{"formula": "Cs5Ni2Fe3O10", "sg": "Cc", "xc": "r2SCAN+U", "crystal density [g/cm^3]": 5.10, "E_hull (compound itself excluded from the hull) [meV atom⁻¹]": 153}
{"formula": "TiNb2S4", "sg": "Pmma", "xc": "r2SCAN+rVV10", "maximum local magnetic moment [Bohr magnetons]": 1.09, "volume magnetization μ0M [T]": 0.00, "energy gain of the FM state over the most stable alternative spin configuration [meV per magnetic atom]": -49}